Calculated properties

According to HSE06, Fe5Ga (Cmmm) ((001) biaxial strain, ε = +0.8%) has an average volume per atom of 12.8 Å^3/atom.

At the HSE06 level, CaPdSn (P4/nmm) shows an average volume per atom of 24.7 Å^3/atom.